Relaxed structures from a DFT study of a regular Si atom (as a self-trapping site) near the interface of SiO2 on the polar faces of 4H-SiC

They can include metastable forms and reference structures, such as a clean host or a free molecule. Learned potentials proposed many of the starting structures, and made any amorphous part.

A periodic cell (C91H8O63Si120, charge -1, net moment 1 μB), relaxed in r2SCAN:
282
Lattice="11.0972 0 0 -0.4268 11.089 0 -0.8096 0.6209 25.9901" pbc="T T T"
C 4.061 4.638 0.495
C 4.934 1.637 0.636
C 3.172 7.631 0.621
C 7.962 1.048 0.732
C 1.89 2.386 0.75
C 0.975 5.304 0.724
C 6.161 6.865 0.692
C 8.278 9.031 0.694
C 10.852 0.113 0.754
C 10.014 3.058 0.773
C 7.032 3.895 0.771
C 9.184 6.069 0.807
C 0.184 8.292 0.796
C 5.305 9.819 0.777
C 2.318 10.566 0.751
Si 3.63 2.902 1.228
Si 2.76 5.857 1.168
Si 6.593 2.181 1.345
Si 5.735 5.132 1.293
Si 7.855 7.325 1.347
Si 4.88 8.087 1.331
Si 1.896 8.823 1.336
Si 7.035 10.324 1.27
Si 1.458 0.668 1.376
Si 0.606 3.577 1.38
Si 8.738 4.32 1.381
Si -0.225 6.589 1.431
Si 9.984 9.503 1.373
Si 4.035 11.048 1.355
Si 9.64 1.369 1.49
C 2.752 5.842 3.12
C 6.592 2.151 3.229
C 3.618 2.898 3.159
C 5.728 5.112 3.191
C 7.875 7.318 3.229
C 4.878 8.074 3.212
C 1.906 8.804 3.225
C 7.035 10.309 3.187
C 4.035 11.038 3.234
C 1.469 0.666 3.255
C 9.6 1.39 3.324
C 0.618 3.61 3.256
C 8.736 4.355 3.255
C -0.223 6.574 3.282
C 10 9.523 3.255
Si 5.309 3.385 3.833
Si 2.337 4.125 3.817
Si 7.437 5.592 3.85
Si 4.448 6.341 3.815
Si 1.497 7.068 3.846
Si 6.59 8.571 3.83
Si 6.173 0.426 3.855
Si 3.183 1.177 3.852
Si 0.209 1.894 3.908
Si 8.296 2.628 3.885
Si 10.447 4.843 3.885
Si 9.582 7.804 3.881
Si 3.607 9.307 3.86
Si 0.62 10.025 3.874
Si 8.723 10.753 3.891
C 5.31 3.372 5.74
C 2.341 4.116 5.731
C 7.44 5.588 5.743
C 4.451 6.335 5.724
C 1.491 7.066 5.743
C 6.588 8.556 5.733
C 6.167 0.409 5.75
C 3.182 1.163 5.757
C 0.199 1.889 5.789
C 8.295 2.625 5.767
C 10.44 4.842 5.766
C 9.582 7.8 5.767
C 3.605 9.295 5.756
C 0.619 10.021 5.771
C 8.722 10.747 5.775
Si 1.48 0.662 6.4
Si 9.577 1.389 6.383
Si 6.584 2.131 6.375
Si 3.61 2.885 6.382
Si 0.638 3.622 6.378
Si 8.725 4.354 6.37
Si 5.728 5.104 6.357
Si 2.759 5.837 6.378
Si -0.217 6.571 6.369
Si 7.863 7.32 6.361
Si 4.882 8.06 6.368
Si 1.906 8.791 6.386
Si 10.009 9.525 6.395
Si 7.013 10.272 6.392
Si 4.035 11.018 6.387
C 5.727 5.111 8.245
C -0.214 6.582 8.249
C 7.862 7.331 8.241
C 1.479 0.669 8.293
C 9.576 1.391 8.26
C 6.581 2.126 8.263
C 3.613 2.885 8.287
C 0.643 3.627 8.26
C 8.73 4.357 8.252
C 2.759 5.84 8.281
C 4.886 8.063 8.267
C 1.907 8.795 8.281
C 10.011 9.535 8.283
C 7.014 10.278 8.288
C 4.034 11.02 8.288
Si 6.992 3.858 8.84
Si 9.162 6.113 8.832
Si 7.874 0.917 8.916
Si 4.882 1.651 8.941
Si 1.909 2.401 8.925
Si 10.038 3.107 8.854
Si 4.034 4.609 8.919
Si 1.052 5.346 8.91
Si 6.163 6.831 8.89
Si 3.189 7.565 8.917
Si 0.198 8.302 8.903
Si 8.296 9.046 8.905
Si 5.309 9.784 8.921
Si 2.331 10.523 8.916
Si -0.664 11.266 8.909
C 10.05 3.1 10.718
C 6.987 3.853 10.696
C 9.162 6.122 10.685
C 7.879 0.926 10.832
C 1.909 2.413 10.835
C 4.038 4.613 10.829
C 1.052 5.346 10.825
C 6.167 6.833 10.792
C 3.193 7.571 10.828
C 0.195 8.299 10.797
C 8.296 9.049 10.803
C 5.31 9.787 10.83
C 2.328 10.528 10.809
C -0.667 11.276 10.804
C 4.881 1.652 10.872
Si 8.732 4.358 11.116
Si 1.472 0.679 11.416
Si 5.771 5.094 11.398
Si -0.259 6.565 11.405
Si 7.883 7.303 11.397
Si 1.897 8.802 11.425
Si 10.014 9.545 11.403
Si 7.021 10.282 11.446
Si 9.59 1.429 11.458
Si 6.605 2.168 11.457
Si 3.603 2.904 11.503
Si 0.603 3.623 11.463
Si 2.765 5.846 11.46
Si 4.902 8.062 11.469
Si 4.022 11.001 11.482
C 8.737 4.339 12.843
C 1.477 0.676 13.277
C 5.814 5.08 13.283
C -0.286 6.535 13.31
C 7.9 7.272 13.298
C 1.877 8.796 13.304
C 10.016 9.56 13.278
C 7.02 10.28 13.339
C 9.584 1.454 13.441
C 6.619 2.177 13.395
C 0.564 3.626 13.421
C 2.781 5.859 13.371
C 4.918 8.055 13.417
C 4.019 10.98 13.409
C 3.581 2.92 13.472
Si 7.634 5.44 13.817
Si 8.355 2.877 13.901
Si 10.196 4.795 13.868
Si 4.552 6.298 13.931
Si 1.418 7.072 13.907
Si 9.595 7.816 13.858
Si 0.617 10.045 13.896
Si 8.728 10.78 13.94
Si 6.168 0.428 13.971
Si 3.163 1.147 13.969
Si 0.225 1.875 13.998
Si 5.346 3.412 13.969
Si 6.661 8.527 13.974
Si 3.556 9.217 14.039
Si 2.246 4.194 14.051
C 8.719 4.406 15.168
H 1.259 7.146 15.355
O 9.537 7.95 15.494
O 0.671 10.212 15.547
O 6.052 0.429 15.591
O 2.96 1.027 15.605
O 5.504 3.621 15.608
O 4.782 6.163 15.567
O 6.985 8.568 15.612
O 8.733 10.524 15.577
O 0.429 1.66 15.666
O 2.001 4.475 15.674
O 3.327 8.946 15.663
Si 8.485 9.012 16.141
Si 1.532 0.547 16.229
H 8.7 4.447 16.254
Si 5.184 4.913 16.529
Si 6.214 0.748 17.149
H 10.391 1.747 17.086
Si 2.4 5.131 17.108
O 2.44 6.748 17.112
Si 3.08 8.244 17.117
O 7.438 1.788 17.321
O 3.882 4.572 17.43
O 6.276 5.281 17.66
O 8.752 8.965 17.711
O 4.877 1.455 17.751
O 4.544 8.173 17.79
O 1.226 11.507 17.833
O 10.008 1.531 17.95
O 6.075 10.409 17.877
O 2.097 9.106 18.078
O 1.498 4.58 18.335
Si 8.6 2.154 18.384
O 8.72 3.776 18.52
Si 5.574 9.066 18.641
O 8.947 6.485 18.701
Si 8.389 7.991 18.944
Si 1.478 10.328 18.945
Si 4.554 2.214 19.15
O 6.777 8.069 19.056
O 2.992 2.602 19.288
Si 5.882 5.038 19.255
O 5.492 3.481 19.417
Si 8.701 5.079 19.485
O 0.061 10.017 19.646
Si 1.881 3.705 19.66
H 4.832 5.932 19.73
O 8.155 1.452 19.775
O 4.839 9.548 19.982
O 7.227 5.233 20.138
O 0.525 2.997 20.199
O 2.499 10.674 20.178
O 4.969 1.16 20.294
O 9.048 8.588 20.28
O 9.803 4.873 20.642
Si 4.054 10.764 20.679
Si 10.092 9.696 20.819
O 2.433 4.655 20.88
Si 8.663 1.169 21.278
Si -0.518 3.606 21.297
O 9.251 10.991 21.304
O 9.517 2.48 21.722
O 1.05 6.704 21.748
O -0.225 9.033 22.072
O 7.344 0.934 22.205
Si 1.652 5.256 22.179
O 4.522 10.665 22.225
O 0.41 4.223 22.495
Si 0.198 7.644 22.759
Si 5.62 11.528 23.072
O 9.967 6.803 23.198
O 2.533 5.519 23.506
O 5.213 1.578 23.821
O 1.15 7.922 24.041
O 8.844 4.465 24.085
O 4.108 3.707 24.209
O 9.76 2.035 24.308
O 5.079 5.998 24.299
O 3.939 8.192 24.263
O 6.676 8.255 24.267
O 2.385 10.124 24.323
O 8.707 10.382 24.32
O 6.162 10.66 24.305
O -0.001 11.245 24.324
O 2.619 1.59 24.355
Si 9.593 5.883 24.471
Si 3.681 5.181 24.609
Si 4.071 2.212 24.749
Si 5.322 7.519 24.819
Si 2.445 8.571 24.769
Si 7.318 9.675 24.836
Si 1.498 11.326 24.902
Si 9.633 11.631 24.885
Si 8.797 3.13 25.042
O 7.441 2.154 25.316
O -0.089 5.676 25.279
O 8.547 6.771 25.345
H 0.998 3.02 25.645
H 6.255 4.502 25.666
H -0.646 8.866 25.691
H 4.462 10.451 25.675

A periodic cell (C91H8O63Si120, charge -1, net moment 1 μB), relaxed in HSE06:
282
Lattice="11.0972 0 0 -0.4268 11.089 0 -0.8096 0.6209 25.9901" pbc="T T T"
C 4.06 4.639 0.507
C 3.169 7.634 0.637
C 7.967 1.059 0.746
C 4.938 1.639 0.654
C 0.973 5.304 0.737
C 6.159 6.868 0.71
C 8.276 9.038 0.711
C 10.853 0.118 0.778
C 1.893 2.388 0.769
C 10.015 3.062 0.799
C 7.032 3.899 0.79
C 9.185 6.074 0.815
C 0.184 8.296 0.817
C 5.308 9.823 0.792
C 2.319 10.57 0.774
Si 3.633 2.904 1.243
Si 2.759 5.858 1.185
Si 5.732 5.135 1.308
Si 4.879 8.09 1.346
Si 7.037 10.333 1.289
Si 1.457 0.673 1.398
Si 6.595 2.184 1.366
Si 0.609 3.578 1.402
Si 8.738 4.325 1.399
Si -0.225 6.59 1.449
Si 7.855 7.329 1.359
Si 1.896 8.826 1.355
Si 9.982 9.507 1.391
Si 4.037 11.051 1.373
Si 9.643 1.373 1.514
C 2.754 5.843 3.131
C 6.592 2.153 3.245
C 3.62 2.901 3.171
C 5.727 5.115 3.204
C 7.876 7.32 3.241
C 4.877 8.077 3.225
C 1.907 8.805 3.24
C 7.036 10.312 3.201
C 4.037 11.041 3.249
C 1.471 0.667 3.273
C 9.6 1.392 3.345
C 0.62 3.612 3.273
C 8.736 4.358 3.27
C -0.222 6.576 3.297
C 10 9.526 3.27
Si 5.31 3.387 3.844
Si 2.338 4.127 3.827
Si 4.447 6.344 3.821
Si 6.59 8.574 3.836
Si 6.175 0.428 3.865
Si 3.185 1.178 3.863
Si 0.211 1.896 3.917
Si 8.296 2.631 3.897
Si 10.448 4.845 3.896
Si 7.437 5.594 3.859
Si 1.499 7.068 3.855
Si 9.582 7.805 3.891
Si 3.608 9.31 3.87
Si 0.622 10.026 3.886
Si 8.723 10.755 3.902
C 5.31 3.373 5.747
C 2.344 4.117 5.738
C 7.441 5.589 5.75
C 4.452 6.336 5.729
C 6.589 8.557 5.738
C 6.168 0.409 5.758
C 3.184 1.164 5.766
C 0.201 1.889 5.797
C 8.295 2.626 5.776
C 10.441 4.842 5.775
C 1.493 7.066 5.75
C 9.583 7.8 5.774
C 3.606 9.296 5.764
C 0.62 10.021 5.78
C 8.723 10.747 5.784
Si 1.482 0.661 6.403
Si 9.578 1.389 6.384
Si 6.585 2.132 6.377
Si 3.612 2.885 6.386
Si 0.641 3.622 6.378
Si 8.726 4.355 6.372
Si 5.728 5.104 6.358
Si 2.761 5.837 6.381
Si -0.215 6.572 6.369
Si 7.863 7.321 6.361
Si 4.884 8.06 6.368
Si 1.907 8.792 6.389
Si 10.01 9.525 6.398
Si 7.013 10.272 6.394
Si 4.036 11.018 6.39
C 5.726 5.111 8.244
C -0.211 6.581 8.248
C 7.862 7.331 8.239
C 1.48 0.668 8.295
C 9.577 1.39 8.259
C 6.581 2.125 8.262
C 3.614 2.884 8.289
C 0.646 3.626 8.259
C 8.732 4.356 8.254
C 2.761 5.84 8.281
C 4.887 8.063 8.266
C 1.908 8.795 8.283
C 10.012 9.534 8.285
C 7.015 10.277 8.288
C 4.035 11.02 8.29
Si 10.042 3.104 8.846
Si 6.992 3.857 8.832
Si 9.164 6.114 8.822
Si 7.875 0.917 8.912
Si 4.883 1.65 8.939
Si 1.911 2.4 8.922
Si 4.035 4.608 8.915
Si 1.054 5.345 8.905
Si 6.164 6.831 8.885
Si 3.19 7.564 8.913
Si 0.199 8.3 8.899
Si 8.297 9.045 8.901
Si 5.309 9.783 8.918
Si 2.333 10.522 8.913
Si -0.663 11.266 8.906
C 10.054 3.095 10.708
C 6.984 3.849 10.685
C 9.164 6.122 10.672
C 7.879 0.924 10.825
C 1.91 2.411 10.83
C 4.04 4.61 10.823
C 1.053 5.343 10.817
C 6.167 6.831 10.784
C 3.194 7.569 10.82
C 0.196 8.296 10.79
C 8.296 9.047 10.796
C 5.31 9.785 10.825
C 2.329 10.526 10.804
C -0.667 11.275 10.799
C 4.881 1.651 10.869
Si 8.734 4.355 11.087
Si 1.472 0.677 11.404
Si 9.589 1.426 11.449
Si 6.606 2.166 11.446
Si 5.772 5.093 11.384
Si 2.766 5.844 11.448
Si -0.257 6.561 11.392
Si 7.883 7.3 11.383
Si 1.898 8.8 11.414
Si 10.014 9.543 11.39
Si 7.021 10.28 11.435
Si 3.603 2.902 11.496
Si 0.604 3.621 11.452
Si 4.902 8.06 11.459
Si 4.023 10.999 11.476
C 8.739 4.336 12.812
C 1.477 0.675 13.263
C 5.819 5.079 13.266
C -0.285 6.529 13.293
C 7.902 7.266 13.28
C 1.878 8.794 13.29
C 10.017 9.556 13.261
C 7.02 10.278 13.326
C 9.583 1.451 13.428
C 6.621 2.176 13.38
C 0.564 3.624 13.407
C 2.784 5.857 13.355
C 4.919 8.053 13.403
C 4.02 10.978 13.402
C 3.582 2.92 13.461
Si 10.194 4.79 13.838
Si 7.639 5.434 13.787
Si 9.597 7.811 13.838
Si 8.357 2.878 13.87
Si 4.555 6.296 13.913
Si 1.421 7.069 13.888
Si 0.618 10.043 13.878
Si 8.729 10.773 13.923
Si 6.17 0.428 13.96
Si 3.161 1.145 13.957
Si 0.224 1.871 13.985
Si 5.349 3.413 13.954
Si 2.246 4.195 14.035
Si 6.664 8.524 13.953
Si 3.556 9.213 14.027
C 8.721 4.403 15.128
H 1.262 7.139 15.336
O 4.788 6.159 15.545
O 9.54 7.94 15.47
O 0.669 10.21 15.525
O 6.064 0.443 15.58
O 2.951 1.025 15.589
O 0.425 1.654 15.649
O 5.509 3.627 15.587
O 6.991 8.558 15.586
O 3.325 8.938 15.649
O 8.736 10.508 15.555
O 1.991 4.483 15.655
Si 8.487 8.998 16.116
Si 1.526 0.541 16.21
H 8.705 4.444 16.213
Si 5.18 4.912 16.51
Si 6.21 0.752 17.141
H 10.391 1.77 17.074
Si 2.397 5.135 17.087
O 2.439 6.75 17.088
Si 3.072 8.245 17.105
O 7.44 1.776 17.331
O 3.876 4.572 17.4
O 6.263 5.276 17.648
O 4.876 1.467 17.734
O 8.744 8.939 17.685
O 4.527 8.187 17.793
O 1.219 11.49 17.812
O 10.011 1.552 17.935
O 6.05 10.412 17.867
O 2.077 9.095 18.059
O 1.504 4.592 18.321
Si 8.602 2.157 18.383
O 8.706 3.779 18.511
Si 5.565 9.072 18.64
O 8.935 6.479 18.712
Si 8.381 7.988 18.932
Si 1.473 10.319 18.931
O 6.771 8.078 19.044
Si 4.54 2.218 19.133
Si 5.865 5.036 19.24
O 2.98 2.607 19.27
O 5.469 3.485 19.408
Si 8.683 5.072 19.487
Si 1.879 3.717 19.646
O 0.064 10.018 19.65
H 4.817 5.936 19.712
O 8.179 1.457 19.778
O 4.848 9.552 19.989
O 7.205 5.227 20.128
O 0.521 3.017 20.179
O 2.504 10.661 20.154
O 4.952 1.161 20.272
O 9.045 8.595 20.256
O 9.772 4.851 20.649
Si 4.052 10.767 20.67
Si 10.091 9.686 20.815
O 2.433 4.659 20.869
Si 8.673 1.162 21.282
Si -0.517 3.6 21.292
O 9.247 10.974 21.306
O 9.545 2.457 21.73
O 1.056 6.694 21.761
O -0.234 9.007 22.062
O 7.345 0.939 22.197
Si 1.66 5.246 22.177
O 4.519 10.688 22.215
O 0.418 4.215 22.48
Si 0.203 7.633 22.77
Si 5.623 11.535 23.07
O 9.98 6.793 23.223
O 2.541 5.492 23.506
O 5.219 1.577 23.832
O 1.162 7.925 24.04
O 8.847 4.465 24.118
O 4.129 3.707 24.233
O 9.751 2.036 24.336
O 5.072 6.008 24.315
O 3.938 8.202 24.285
O 6.674 8.259 24.296
O 2.375 10.128 24.345
O 8.709 10.388 24.349
O 6.169 10.66 24.294
O 2.629 1.591 24.377
O 0 11.262 24.35
Si 9.596 5.881 24.498
Si 3.684 5.178 24.622
Si 4.081 2.212 24.767
Si 5.317 7.525 24.84
Si 2.443 8.577 24.785
Si 7.316 9.683 24.852
Si 1.499 11.334 24.927
Si 9.633 11.636 24.913
Si 8.797 3.13 25.073
O -0.092 5.682 25.311
O 7.443 2.158 25.355
O 8.554 6.768 25.37
H 1 3.018 25.666
H 6.254 4.505 25.687
H -0.646 8.872 25.713
H 4.467 10.456 25.691
